Calculated properties

Crystal	Symmetry	Case	Functional	Result
C10H10Cl4N2Pt	C2/m	at p = 1.5 GPa	r2SCAN+D3(BJ)	longest C–neighbour distance in the first coordination sphere 1.467 Å; ΔV/V -6.158 %
Ca2GeS4	P21/m	-2.4% uniaxial strain parallel to [001]	DFT-HSE06	longest Ca–neighbour distance in the first coordination sphere 2.961 Å; ⟨ε_⊥⟩ 0.652 %